First-principles data

Task: estimate the DFT (r2SCAN) result for strontium metaplumbate (SrPbO₃) (space group Pm3̄m, no. 221).
Answer: density 7.53 g/cm³, energy above competing phases 127 meV/atom, cohesive energy 4.43 eV/atom and states at Fermi level 0.07 per eV per atom
In experiments on SrPbO3 (orthorhombic distorted perovskite, Pnma), the density is 7.79 g/cm³.

Q: What does r²SCAN+rVV10 give for RbLiO (space group P2₁/m, no. 11)?
A: The density is 3.51 g/cm³ and the cohesive energy is 3.32 eV/atom.

Task: estimate the DFT (r2SCAN) result for Cs₂BiCuBr₆ (space group Cm, no. 8).
Answer: density 4.71 g/cm³ and cohesive energy 2.82 eV/atom

Task: estimate the DFT (PBEsol) result for PbIn₂Zr₂O₄ (space group P3̄m1, no. 164).
Answer: density 6.07 g/cm³ and states at Fermi level 0.24 per eV per atom

Q: What does r²SCAN+rVV10 give for ThTaN₃ (space group Pnma, no. 62)?
A: The density is 11.61 g/cm³, the energy above competing phases is -196 meV/atom and the cohesive energy is 7.60 eV/atom.

Q: What does r²SCAN+rVV10 give for YBr₄O(ClO₂) (space group P1̄, no. 2)?
A: The density is 4.03 g/cm³, the energy above competing phases is 215 meV/atom and the cohesive energy is 3.21 eV/atom.

Task: estimate the DFT (PBE) result for LaNi₂B₂C₂ (space group I4/mmm, no. 139).
Answer: density 6.01 g/cm³, energy above competing phases 155 meV/atom, cohesive energy 6.22 eV/atom and states at Fermi level 0.37 per eV per atom

Q: What does DFT (r2SCAN) give for HgTl₃ (space group Pm3̄m, no. 221)?
A: The density is 11.74 g/cm³, the energy above competing phases is 37 meV/atom, the cohesive energy is 1.65 eV/atom and the states at Fermi level is 0.62 per eV per atom.

Task: estimate the r²SCAN+rVV10 result for Tl₂LaI₅ (space group P2₁/m, no. 11).
Answer: density 6.19 g/cm³, energy above competing phases 55 meV/atom and cohesive energy 3.24 eV/atom

Q: What does DFT (r2SCAN) give for thortveitite-type indium digermanate?
A: The density is 5.66 g/cm³, the energy above competing phases is -4 meV/atom and the cohesive energy is 4.79 eV/atom.

Task: estimate the DFT (r2SCAN) result for Ir₂B (space group P6₃/mmc, no. 194).
Answer: density 18.48 g/cm³, energy above competing phases 47 meV/atom, cohesive energy 6.97 eV/atom and states at Fermi level 0.60 per eV per atom

Task: estimate the DFT (r2SCAN) result for CaLaB₂N₂ (space group Amm2, no. 38).
Answer: density 4.66 g/cm³, energy above competing phases 119 meV/atom, cohesive energy 5.75 eV/atom and states at Fermi level 0.24 per eV per atom

Task: estimate the DFT (r2SCAN) result for PdAsH (space group P4₂/mmc, no. 131).
Answer: density 7.17 g/cm³, energy above competing phases 153 meV/atom, cohesive energy 3.19 eV/atom and states at Fermi level 0.26 per eV per atom

Q: What does r²SCAN+rVV10 give for NaCrSe (space group P4/nmm, no. 129)?
A: The density is 4.26 g/cm³, the energy above competing phases is 188 meV/atom and the cohesive energy is 3.25 eV/atom.

Q: What does DFT (r2SCAN) give for ordered Rb₀.₂₅Na₀.₇₅MgF₃ (space group Pmn2₁, no. 31)?
A: The density is 3.34 g/cm³ and the cohesive energy is 4.56 eV/atom.

Task: estimate the DFT (r2SCAN) result for LiNiZrN₂ (space group P3m1, no. 156) (without spin polarization).
Answer: density 5.80 g/cm³, cohesive energy 5.20 eV/atom and states at Fermi level 0.31 per eV per atom